underdense amorphous InGaZnO4 of density 4.75 g/cm³, Ga atom (bonded to 4 O; 3.56 Å from the defect) at interstitial H (charge -1; as a hydroxyl; nearest metals Zn at 2.5 Å, In at 2.7 Å, In at 2.7 Å, Ga at 2.9 Å and Ga at 3.6 Å) by HSE06 on r²SCAN geometries (remark: such values missed their lab check; a learned potential made the glass; it may ionize in a larger cell; metals trap two of the electrons, and in HSE06 such forms are almost never as stable as charge +1) → quadrupole interaction constant C_Q of the ⁷¹Ga nucleus 26.0 MHz